Formula; Symmetry; Case; Theory; Remark; Result
HfRu3C; Pm-3m; -; WC; -; density of states N(E) averaged over approximately EF ± 0.2 eV 0.291 states/eV per atom
Nb3Mo2CrC2N4; Cm, no. 8; -; AM05; -; density of states N(E) averaged over approximately EF ± 0.4 eV 0.387 states/eV per atom
AgNi2InSb (silver nickel indium antimonide); P3m1, no. 156; -; DFT-PBEsol; without LO-TO splitting; ω_max(Γ) 241 cm^-1
pyrochlore Lu2V2O7; -; spins ferromagnetic; DFT (r2SCAN); -; calculated band gap 0.00 eV